Simulation summary

With r2SCAN meta-GGA, we obtain for Sr2MnO3 [C2/c, monoclinic] (+2% biaxial strain in the (001) plane, other dimensions held) (remark: not the ground state) a maximum local spin moment of 4.301 μ_B, a strain energy of 6.897 meV per atom and a mean biaxial stress (tension positive) of 3.617 GPa. Calculations on scheelite-type CaWO4 with r2SCAN meta-GGA yield a calculated bandgap energy of 4.49 eV. With MACE-MPA-0 (machine-learned potential), we obtain for Hf3ZrRu4 [C2/m, monoclinic] a ΔEf of -0.77 eV per atom. Calculations on Zr2OF5 [Imm2] (on the lattice of Ti2OF5) with r2SCAN meta-GGA yield a mean density of states in a window of roughly ±0.2 eV centred on EF of 0.625 states/eV per atom. With r2SCAN meta-GGA, we obtain for NbAg3 [Fm-3m, cubic] a mean atomic volume of 17.3 Å³/atom. Calculations on wurtzite HgTe [P63mc] with PET-OMat-S (machine-learned potential) yield a bulk elastic modulus of 32 GPa. Measurements on HgTe (zincblende, F-43m) find a bulk modulus of 43 GPa. With DFT (PBEsol), we obtain for Rh2CoPtAl4 [R-3m, rhombohedral] (-1% biaxial strain in the (0001) plane) a mean density of states in a window of roughly ±0.2 eV centred on EF of 0.513 states/eV per atom, a spin polarisation in the vicinity of the Fermi level of 18.60 %, a maximum local spin moment of 0.566 μ_B, a strain energy of 3.399 meV per atom and a mean biaxial stress (tension positive) of -4.093 GPa. With PET-OMat-S (machine-learned potential), we obtain for Co2AgGe4 [R-3m] a mean atomic volume of 16.2 Å³/atom.